DFT results

| crystal | space group | method | result |
|---|---|---|---|
| Hf₃Rh₄ | R-3 | DFT-r2SCAN | enthalpy of formation -0.9 eV/atom |
| CuC₂S₂ | P6/mmm | r²SCAN+rVV10 | enthalpy of formation 0.1 eV/atom |
| LaRhPb | P-62m | DFT-PBE | volume per atom 24 Å3/atom |
| Ni₂(OH)₃Br | P2₁/m | DFT-PBE | enthalpy of formation -0.8 eV/atom |
| Rb₂LuBr₄Cl | P4/mmm | DFT-PBE | net magnetization 0.0 μ_B/atom |
| RhIn₆ | Pmn2₁ | DFT-PBEsol | enthalpy of formation -0.1 eV/atom |
| LiIr2Ga4 | P4/mmm | DFT-r2SCAN | enthalpy of formation -0.5 eV/atom |
| Cr₂VMoO₈ | C2 | r²SCAN+U | volume per atom 10 Å3/atom |